Compound  Space group  System  Theory  Remark  Result
cubic PdHf₂  #227  Pdᵢ×, 24-atom cell  PBEsol  -  density of states within about 0.4 eV of the Fermi energy 1.015 states/eV per atom
Heusler Co₂MnSi  -  Be_Co, 1 in 16  PBEsol  -  density of states within about 0.4 eV of the Fermi energy 0.376 states/eV per atom; spin polarisation near the Fermi level 57.89 %; M_tot per cell 39 Bohr magnetons; largest atomic spin magnetic moment 2.916 Bohr magnetons
Mg5Au3  I4/mcm  Zn substituting for Au (next to 10 Mg), 16.7% Zn  HSE06  doubtful  density of states within about 0.4 eV of the Fermi energy 0.206 states/eV per atom
triclinic BiSn₂AuNi₃  #1  -  HSE06  -  density of states within about 0.4 eV of the Fermi energy 0.350 states/eV per atom
cubic InPd₄Sr  #216  Pd_Sr×, 24-atom cell  r2SCAN  doubtful  density of states within about 0.4 eV of the Fermi energy 0.634 states/eV per atom
Sc2Ir2O7  Fd-3m  neutral O vacancy (next to 4 Sc), 44-atom cell  r²SCAN+D3(BJ)-ATM  -  density of states within about 0.4 eV of the Fermi energy 0.538 states/eV per atom
tetragonal NiPt₁₄V  #123  -  PBEsol  -  density of states within about 0.4 eV of the Fermi energy 1.296 states/eV per atom; spin polarisation near the Fermi level -5.55 %; largest atomic spin magnetic moment 0.587 Bohr magnetons
PuRu2  Fd-3m  neutral Ru-on-Pu antisite, 24-atom cell  PBEsol  doubtful  density of states within about 0.4 eV of the Fermi energy 2.154 states/eV per atom; spin polarisation near the Fermi level 51.84 %; M_tot per cell 26.23 Bohr magnetons; largest atomic spin magnetic moment 4.483 Bohr magnetons